{"compound": "H_O in low-density a-InGaZnO4 (5.53 g/cm³)", "system": "charge -1, with H bonded to Ga at 1.56 Å, In at 2.31 Å, and 2.58 Å from the nearest O", "method": "DFT-r2SCAN", "remark": "a learned potential made the glass; this method's wavenumbers just missed their lab check", "highest-frequency H vibrational mode (harmonic) [cm⁻¹]": 1933, "Bader net charge on hydrogen [e]": -0.42}
{"compound": "gas-phase dissociative electron attachment e⁻ + SeMeCl → SeMe⁻ + Cl", "method": "CCSD(T)//ωB97X-D3(BJ)", "remark": "not checked against measurements", "thermodynamic threshold energy at 0 K [eV]": 0.86}